HSE06 + spin-orbit coupling predicts that mobile electrons in Ga4GeSb2Te (space group #121) has a thermopower at 900 K for a doping level of 1e+18 cm⁻³ of -470 uV/K, a thermopower at 900 K for a doping level of 1e+19 cm⁻³ of -320 uV/K and a thermopower at 900 K for a doping level of 1e+20 cm⁻³ of -162 uV/K.
HSE06 + spin-orbit coupling gives mobile electrons in InPd2Zr2Sb (space group #122) a thermopower at 900 K for a doping level of 1e+18 cm⁻³ of -222 uV/K, a thermopower at 900 K for a doping level of 1e+19 cm⁻³ of -378 uV/K, a thermopower at 900 K for a doping level of 1e+20 cm⁻³ of -281 uV/K and a thermopower at 900 K for a doping level of 1e+21 cm⁻³ of -109 uV/K.
r2SCAN + spin-orbit coupling predicts that mobile electrons in B2 RuZr (remark: The undoped crystal's own electrons and holes change the coefficient by 10 μV/K or more up to 10²¹ per cm³ at 300 K, up to 10²¹ at 600 K and up to 10²¹ at 900 K, and the second set's often at heavier doping and lower temperature too. Those values, of which some even have their sign reversed, hang on the overlap, and on giving electrons and holes the same relaxation time. HSE06 gives these bands no gap) has a thermopower at 900 K for a doping level of 1e+18 cm⁻³ of 8 uV/K, a thermopower at 900 K for a doping level of 1e+19 cm⁻³ of 8 uV/K, a thermopower at 900 K for a doping level of 1e+20 cm⁻³ of 8 uV/K and a thermopower at 900 K for a doping level of 1e+21 cm⁻³ of 4 uV/K.
r2SCAN + spin-orbit coupling predicts that mobile electrons in Sr3Li4Sb4 (space group #71) (remark: The undoped crystal's own electrons and holes change the coefficient by 10 μV/K or more up to 10²⁰ per cm³ at 300 K, up to 10²⁰ at 600 K and up to 10²⁰ at 900 K, and the second set's often at heavier doping and lower temperature too. Those values hang on the overlap, and on giving electrons and holes the same relaxation time. r2SCAN can close a real gap. HSE06 gives these bands no gap) has a thermopower at 900 K for a doping level of 1e+18 cm⁻³ of -10 uV/K, a thermopower at 900 K for a doping level of 1e+19 cm⁻³ of -11 uV/K, a thermopower at 900 K for a doping level of 1e+20 cm⁻³ of -18 uV/K and a thermopower at 900 K for a doping level of 1e+21 cm⁻³ of -38 uV/K.